Calculated properties

When Rh$_{2}$CuGe (rhodium copper germanide) (Fm-3m) is calculated with HSE, the density of states N(E) averaged over approximately E$_{F}$ ± 0.4 eV is 0.264 states/eV per atom. When YScGa$_{2}$O$_{6}$ (yttrium scandium gallium oxide) (P-3) is calculated with GGA-PBEsol, the hole conductivity effective mass (directional harmonic mean) is 1.703 m_e and the ΔE$_{mix}$ vs. P63cm YGaO$_{3}$ and P63cm ScGaO$_{3}$ is -0.743 meV atom⁻¹. When a neutral C vacancy (site 3 of 5) in Si6C5Ge (Pm) (24-atom cell, from the pure elements) is calculated with DFT-LDA (remark: doubtful: it includes the strain energy of another functional's geometry), the formation energy is 3.19 eV. We ran SCAN0 on Te substituting for S in ordered AgAlS$_{0.5}$Se$_{1.5}$ (C2) (1 in 4) and found that its calculated largest spacing between adjacent energy levels near the Fermi level is 3.197 eV and its calculated HOMO-LUMO energy gap ΔE$_{HL}$ is 3.197 eV.